DFT results

- Li9W11N20 (space group C2/m): DFT (r2SCAN) bulk modulus 209 GPa
- LiMg3InTeSe4 (space group P1): r2SCAN+rVV10 bulk modulus 40 GPa
- Sr5BiCuTi5O18 (space group P3): DFT (r2SCAN) bulk modulus 142 GPa
- trigonal ordered Ge₀.₃₇₅Si₀.₆₂₅ (space group P3̄m1, no. 164): r2SCAN+rVV10 bulk modulus 89 GPa
- monoclinic Ti₂CoSi₂ (space group C2/m, no. 12): DFT (r2SCAN) bulk modulus 167 GPa
- hexagonal ThSbF (space group P6̄m2, no. 187): r2SCAN+rVV10 bulk modulus 103 GPa
- orthorhombic Hf₃NiPt₂ (space group Pnma, no. 62): DFT (r2SCAN) bulk modulus 178 GPa
- orthorhombic Fe₂RhSi₆ (space group Cmmm, no. 65), spin-unpolarized: DFT (r2SCAN) bulk modulus 184 GPa
- rhombohedral Y₁₇Zr₂₀N₄₀ (space group R3m, no. 160): DFT (r2SCAN) bulk modulus 192 GPa
- tetragonal Cu₄Si₅O₁₂ (space group I4̄, no. 82): DFT (r2SCAN) bulk modulus 24 GPa
- monoclinic K₂Sr₁₄Ge₃Te₉ (space group P2, no. 3): r2SCAN+rVV10 bulk modulus 32 GPa
- tetragonal ReIr₄ (space group I4/m, no. 87): DFT (r2SCAN) bulk modulus 380 GPa
- hexagonal Ta₈N₉ (space group P6₃/mcm, no. 193): DFT (r2SCAN) bulk modulus 328 GPa
- tetragonal V₁₃In₂ (space group P4/mmm, no. 123): DFT (r2SCAN) bulk modulus 113 GPa
- tetragonal NiAuAl (space group P4/nmm, no. 129): r2SCAN+rVV10 bulk modulus 168 GPa
- trigonal NiTiTeO₆ (space group P3̄1c, no. 163): r2SCAN+U bulk modulus 150 GPa
- trigonal Na₂Hf₂Ti₂O₉ (space group P3̄c1, no. 165): DFT (r2SCAN) bulk modulus 103 GPa
- hexagonal AcTeF (space group P6₃/mmc, no. 194): DFT (r2SCAN) bulk modulus 68 GPa
- Bi2O2(SO3) (space group P1): r2SCAN+rVV10 bulk modulus 56 GPa
- cubic Y₃Bi₅O₁₂ (space group I4̄3m, no. 217): DFT (r2SCAN) bulk modulus 70 GPa
- orthorhombic Li₂MnTiO₄ (space group Imma, no. 74): r2SCAN+U bulk modulus 117 GPa
- orthorhombic MgNiSi (space group Pnma, no. 62): DFT (r2SCAN) bulk modulus 118 GPa
- Cr2SbO6 (space group P42/mnm): DFT (r2SCAN) bulk modulus 236 GPa
- Pr2Ti2O7 (space group Fd-3m): DFT (r2SCAN) bulk modulus 195 GPa